| Formula | Symmetry | System | Functional | Remark | Result |
|---|---|---|---|---|---|
| loss of one O atom from adsorbed MoO₂Cl₂ to the Mo(110) surface, leaving MoOCl₂* and O*, at a NH precoverage of 10.7 per nm² | - | simulation cell of 1.12 nm² in the surface plane | harmonic transition-state theory on r2SCAN+rVV10//rev-vdW-DF2 | the same calculation in rev-vdW-DF2 missed its lab check on clean surfaces' barriers; the layer rearranges into a higher form than its reference, and a lower one may exist; may be too fast, as any rise to the separated fragments isn't counted | log10 of the forward rate constant in s⁻¹ (200 °C) 3.6; log10 of the forward rate constant in s⁻¹ (300 °C) 5.3; log10 of the forward rate constant in s⁻¹ (400 °C) 6.5; log10 of the reaction probability per collision from the gas (300 °C, if the layer doesn't block it) 0.0 |
| bare C54-TiSi2(001) | - | reaction [C4H7O]* + Hf(NMe2)4 → NMe2* + [C4H7O]Hf(NMe2)3* (Hf(NMe2)4 = tetrakis(dimethylamido)hafnium) at a full inhibitor layer of butanal (bound by butanal → C4H7O* + H*; 3.8 per nm²), less one molecule per cell,, 1.57 nm² cell | optB88-vdW//r2SCAN+rVV10 | not checked against measurements; the slab has a lower form | reaction energy (from the separated reactants to the adsorbed products) -0.51 eV |
| α-AlF3(01-12) at its fivefold site | - | reaction Al(SCH3)2* + F* → Al vacancy + AlF(SCH3)2(g) at a top Al atom (originally bonded to 5 F), 1.92 nm² cell | r2SCAN+rVV10 | not checked against measurements; a state may be metastable | desorption energy of the etch product 5.31 eV |
| O vacancy in a stack of amorphous HfO2 and amorphous SiO2 between TiN(001) electrodes with 1.7 more O per nm² | - | 6.5 Å from the electrode's outer plane at interface 1 (with the amorphous HfO2), in the amorphous HfO2, at a site bonded to 3 Hf, 8.6×10¹³ per cm² | r²SCAN | one site in one model; not checked against measurements | formation energy at the electrode's Fermi level (against O2 molecules) 6.92 eV; scavenging energy to move this site's O into the electrode (negative if favourable) (between the electrode's inner atoms) 8.44 eV; scavenging energy to move this site's O into the electrode (negative if favourable) (in a vacancy of N that the electrode already has) 2.33 eV; energy to move this site's O to the nearer interface (negative if favourable) 2.23 eV |
| clean Cu(111) | - | reaction HfCpCl3 → Hf(C5H5)Cl2* + Cl* (HfCpCl3 = trichloro(cyclopentadienyl)hafnium) at a full inhibitor layer of butanethiol (bound by BuSH → C4H9S* + ½ H2; 6.1 per nm²), supercell area 1.48 nm², p_gas = 10 Pa | transition-state theory on optB88-vdW//r2SCAN+rVV10 | not checked against measurements; a surface atom is drawn up, over an unknown barrier; from a constrained structure, not a true saddle; its electronic state is in doubt; with estimated vibrations | log10 of the rate constant of the reaction from the adsorbed state in s⁻¹ (250 °C) -20.9 |
| amorphous Al₂O₃ with 7.2 OH/nm² | - | reaction HfCl4 → HfCl3* + Cl*, lateral cell area: 1.11 nm² | optB88-vdW//r2SCAN+rVV10 | not checked against measurements; one patch of a glass that a learned potential made; other bonds change too; the product is barely a minimum; the slab has a lower form | reaction energy (from the separated reactants to the adsorbed products) -2.30 eV |
| isolated In atom on defective free-standing ML 1T-HfSe₂ (one V_Se, upper Se sublayer) | - | in its adsorbed configuration, reached from the upper face | r2SCAN+rVV10 | the spin state depends on the k-mesh | Hirshfeld moment of In 0.52 μB; net spin moment 3 μB |
| polar Pca2₁ phase of Hf₀.₅Zr₀.₅O₂ with 6.25 cat.% Ga and compensating vacancies on 1.56% of O sites | - | (001) film with ε_xx = ε_yy = -2% in the film plane, one Hf₁₅Zr₁₅Ga₂O₆₃ SQS supercell, homogeneous reversal, former spacer layers carrying the polarization afterwards and former polar layers acting as spacers | HSE06 on r2SCAN+rVV10 geometries | not checked against measurements | switching barrier 47.0 meV per formula unit |
| amorphous indium zinc oxide with an atomic In:Zn ratio of 5:1 | - | O atom (bonded to 3 In; 1.88 Å from the defect) at interstitial H (charge +1; as a hydroxyl; nearest metals In at 2.6 Å, In at 2.7 Å, In at 2.9 Å, In at 3.0 Å and In at 3.2 Å) | HSE06 on r2SCAN geometries | such values missed their lab check; a learned potential made the glass | quadrupole coupling C_Q of ¹⁷O -3.02 MHz |
| NH₂ adlayer on the Si-terminated WSi₂(112) surface (tetragonal phase) | - | simulation cell of 1.24 nm² in the surface plane | RPBE//rev-vdW-DF2 | not checked against measurements; the surface itself rearranges | mean formation energy per adsorbate (4.8 per nm², against NH3(g) and H2(g)) -0.57 eV; mean formation energy per adsorbate (6.4 per nm², against NH3(g) and H2(g)) -0.50 eV; mean formation energy per adsorbate (7.2 per nm², against NH3(g) and H2(g)) -0.43 eV; mean formation energy per adsorbate (9.6 per nm², against NH3(g) and H2(g)) -0.27 eV; mean formation energy per adsorbate (11.3 per nm², against NH3(g) and H2(g)) -0.16 eV; mean formation energy per adsorbate (12.9 per nm², against NH3(g) and H2(g)) -0.02 eV |
| ZnInGaO4 | R3m | Ta on Ga's site | HSE06 | a further charge may be stable | highest stable charge 2 e; lowest stable charge 0.00 e |
| amorphous In-Ga-Zn oxide (In:Ga:Zn = 2:3:1) | - | O atom (neighbours Ga at 1.82 Å (which has 3 O), Zn at 1.97 Å (4 O), In at 2.26 Å (6 O); 1.74 Å from the defect) at an O vacancy (charge 0; the missing O was bonded to 1 In, 1 Ga and 1 Zn; nearest metals Ga at 1.4 Å, Zn at 2.0 Å, In at 2.0 Å, In at 3.3 Å and Zn at 3.4 Å) | HSE06 on r2SCAN geometries | such values missed their lab check; a learned potential made the glass | quadrupole coupling C_Q of ¹⁷O 4.59 MHz; field-gradient asymmetry η 0.49 |
| amorphous In₂O₃ (a-In₂O₃) | - | In atom (bonded to 6 O; 3.78 Å from the defect) at an O vacancy holding two H (charge 0; as two H on metals; the missing O was bonded to 4 In; nearest metals In at 2.1 Å, In at 2.4 Å, In at 2.7 Å, In at 2.8 Å and In at 3.5 Å) | LAK on r2SCAN geometries | such values missed their lab check, which had only other elements; a learned potential made the glass; includes a lasting rearrangement of the glass | quadrupole coupling C_Q of ¹¹⁵In 161 MHz |
| IrSi | Pnma | Si on Ir's site | PBEsol + defect scattering theory | not checked against measurements; the crystal distorts easily, so it may depend on the cell; only the initial slope, as a whole at.% may add far less; may not be converged with the cell's size; may depend on the cell's size | residual resistivity in the dilute limit (averaged over directions) 149 μΩ cm per at.% |
| Al3Zr | I4/mmm | interstitial C, D023 structure | LAK + defect scattering theory | not checked against measurements | residual resistivity in the dilute limit (averaged over directions) 12.9 μΩ cm per at.% |
| polar o-phase of ZrO₂ (Pca2_1) with Si substituting 6.25% of the cations and 3.12% of the O sites left vacant without charge compensation | - | σ = 0, Zr₃₀Si₂O₆₂ SQS (one configuration), homogeneous P reversal through Pbcm, O anions traversing the metal planes | r2SCAN+rVV10 | - | volume per cation site (at the transition state) 33.09 Å³; calculated band gap (at the transition state) 1.3 eV |